CuAu-I ordered As2GaIn, neutral interstitial Ga, 32-atom supercell, referenced to the pure elements by PBE+D3 (remark: doubtful: it includes the strain energy of another functional's geometry) => defect formation enthalpy ΔH_f 2.37 eV
rhombohedral B4C, neutral vacancy on the B sublattice (next to 6 B), C-rich limit, 30-atom supercell by DFT-PBEsol => defect formation enthalpy ΔH_f 5.02 eV